formula; symmetry; system; theory; remark; result; lab value
BaGa3 intermetallic; No. 194; (10-11) slab, 10.9 Å film; HSE06 hybrid DFT; -; density of states within about 0.2 eV of the Fermi energy 0.374 states/eV per atom; -
Y2NiZn; Fm-3m; Cu substituting for Ni, 1 in 8; r2SCAN meta-GGA; -; "a-axis length 6.941 Å; ⟨d⟩ from the doped site to its 8 NNs 3.037 Å; ΔV_atom/V_atom 0.517 %"; -
CrAl intermetallic; No. 62; (010) slab, 8.3 Å film; PBEsol+DMFT; -; "largest persistent d-electron local moment in the paramagnet 1.591 μB; largest instantaneous d-shell magnetic moment 2.628 μB; m*/m_band 2.090"; -
U2PN2; No. 164; -; r2SCAN meta-GGA; -; "density of states within about 0.2 eV of the Fermi energy 0.721 states/eV per atom; spin polarisation near the Fermi level 96.72 %; largest local spin magnetic moment μ_spin 1.509 μB"; ordered moment 1.7 μB (for U, 4.2 K)
Mo4InGeC2; No. 187; -; PET-OMat-S (machine-learned potential); without LO-TO splitting; highest Γ-point phonon frequency 575 cm^-1; -
TaMoS3Se; No. 164; point defect Se_S[0] (site 3 of 3), 36-atom cell; r²SCAN+rVV10; -; density of states within about 0.4 eV of the Fermi energy 0.317 states/eV per atom; -
TaPd intermetallic; No. 123; (101) slab, 11.5 Å film; WC; -; density of states within about 0.2 eV of the Fermi energy 0.992 states/eV per atom; -
MnFePtNi intermetallic; No. 44; point defect V_Pt[0], 32-atom cell, from the pure elements; PET-OMat-S (machine-learned potential); -; ΔE_f 3.16 eV; -
AuAg2Sn intermetallic; No. 119; point defect Pt_Ag (site 1 of 2), 1 in 16; SG4; -; density of states within about 0.4 eV of the Fermi energy 0.238 states/eV per atom; -
barium tin telluride Ba2SnTe3; No. 15; -; HSE06 hybrid DFT; -; average distance d_avg from Ba to the 6 nearest atoms 3.486 Å; -
strontium zinc gallium germanide Sr2ZnGa4Ge3; No. 115; point defect Zn_i[0], 40-atom cell, from the pure elements; r2SCAN meta-GGA; -; ΔE_f 1.98 eV; -
ordered In0.5Ga0.5P0.5Sb0.5; No. 156; point defect Si_P, 25% Si; DFT-LDA; -; density of states within about 0.4 eV of the Fermi energy 0.160 states/eV per atom; -
SrRhAuGa2 intermetallic; No. 129; (110) slab, 6.5 Å film; HSE06 hybrid DFT; -; density of states within about 0.2 eV of the Fermi energy 0.369 states/eV per atom; -
CoPd2Ni5 intermetallic; No. 71; (001) slab, 15.0 Å film; PBEsol+DMFT; -; theoretical band gap 0.00 eV; -
cesium scandium chloride Cs2ScCl5; No. 123; point defect Zr_Sc, 1 in 4; r2SCAN meta-GGA; -; energy of substitution 2.03 eV; -
FrPbCO3F; No. 187; (11-20) slab, 10.8 Å film; r²SCAN+rVV10; -; electron affinity (EA) 1.70 eV; -